Computed values

Task: estimate the r2SCAN+rVV10 result for BaIn2Bi (P4/mmm).
Answer: ε1 at 633 nm -13 and Im(ε) at 633 nm 17

Q: What does r2SCAN give for Y₆Ni₂Sb (Immm, orthorhombic)?
A: The ε1 at 633 nm is -0.51 and the Im(ε) at 633 nm is 15.

Task: estimate the r2SCAN result for half-Heusler ZrCoSn.
Answer: ε1 at 633 nm 13 and Im(ε) at 633 nm 17

Q: What does r2SCAN give for LaMgSn₆ (P4/mmm, tetragonal)?
A: The ε1 at 633 nm is -18 and the Im(ε) at 633 nm is 27.

Task: estimate the r2SCAN result for ordered Sr₀.₅Ca₀.₅Pd (Amm2, orthorhombic).
Answer: ε1 at 633 nm -2.4 and Im(ε) at 633 nm 12

Task: estimate the r2SCAN result for La₂MgRh₃As₄ (P4̄m2, tetragonal).
Answer: ε1 at 633 nm 3.2 and Im(ε) at 633 nm 11

Task: estimate the r2SCAN result for Mg₃Ag₄Ga₂ (C2/m, monoclinic).
Answer: ε1 at 633 nm -11 and Im(ε) at 633 nm 27

Task: estimate the r2SCAN result for Sr₂Cu₄AlGe₃ (P4̄m2, tetragonal).
Answer: ε1 at 633 nm -5.6 and Im(ε) at 633 nm 10

Q: What does r2SCAN give for NbMn4Fe (F-43m)?
A: The ε1 at 633 nm is 0.89 and the Im(ε) at 633 nm is 34.

Q: What does r2SCAN+rVV10 give for Ca2GaSbP (P21/m)?
A: The ε1 at 633 nm is 9.9 and the Im(ε) at 633 nm is 9.1.

Q: What does r2SCAN give for Sc₃Hf₄TaN₈ (R3̄m, rhombohedral)?
A: The ε1 at 633 nm is -11 and the Im(ε) at 633 nm is 2.0.

Task: estimate the r2SCAN result for Zr5AlSb2 (I4/mcm).
Answer: ε1 at 633 nm 0.30 and Im(ε) at 633 nm 15